RPBE//r2SCAN+rVV10 gives the reaction Si(SiH3)4(g) → Si(SiH3)3* + SiH3* (dissociative adsorption) at two bonded surface atoms (bare Si and bare Si) on otherwise passivated Si(110):H surface (1.25 nm² supercell) (remark: r2SCAN+rVV10 missed its lab check on barriers) a ΔE‡ relative to the adsorbed reactants of 0.83 eV, a TS energy relative to isolated reactants of 1.20 eV, a reverse barrier of 1.81 eV and an overall ΔE‡ (greatest rise from any state to any that follows it) of 1.20 eV.

scalar-relativistic r2SCAN predicts that the isolated neutral La–Pb diatomic system (lowest-lying electronic state obtained) has an energy of the next electron configuration found above the lowest at 0.4 Å separation of 0.29 eV, an energy of the next electron configuration found above the lowest at 0.45 Å separation of 0.40 eV, an energy of the next electron configuration found above the lowest at 0.5 Å separation of 0.08 eV, an energy of the next electron configuration found above the lowest at 0.7 Å separation of 0.98 eV, an energy of the next electron configuration found above the lowest at 0.8 Å separation of 0.27 eV and an energy of the next electron configuration found above the lowest at 0.9 Å separation of 0.10 eV.